crystal, system, functional, remark, result
the gas-phase reaction SnH3(NEt2) → SnH3(NHEt) + C2H4, -, r²SCAN-D4//PBE0-D3(BJ), not checked against measurements, ΔH(298 K) of reaction 78.3 kJ/mol
the gas-phase reaction CH3CH(CH3)NC(CH3)NC(CH3)CH3 → CH3CH(CH3)NCCH2 + CH3C(CH3)NH, -, RPBE//PBE0-D3(BJ), not checked against measurements, enthalpy change for the reaction at 298 K 80.5 kJ/mol
gas-phase reaction Si(CH3)3(N(C(CH3)(NCH(CH3)2))(CH(CH3)2)) → CH3CH(CH3)NC(CH3)NC(CH3)CH3 + SiH(CH3)3, -, rev-vdW-DF2//PBE0-D3(BJ), not checked against measurements, enthalpy change for the reaction at 298 K 108.6 kJ/mol
gas-phase protolysis Ru(EtCp)2 + HCOOH → Ru(EtCp)(HCOO) + EtCpH, EtCpH: 1-ethylcyclopentadiene, PW6B95-D3(BJ)//ωB97X-D3(BJ), the same calculation in ωB97M-V missed its lab check on transition metals' reaction enthalpies, molar reaction enthalpy ΔrH at T = 298 K 197.6 kJ/mol